FeMgP (P4/nmm) by DFT-r2SCAN → heat of formation -0.53 eV atom⁻¹
β-hafnium molybdate by DFT-r2SCAN → second-order elastic constant C$_{11}$ 204 GPa, second-order elastic constant C$_{12}$ 106 GPa, second-order elastic constant C$_{13}$ 95.8 GPa, second-order elastic constant C$_{22}$ 124 GPa, second-order elastic constant C$_{23}$ 54.5 GPa, second-order elastic constant C$_{33}$ 204 GPa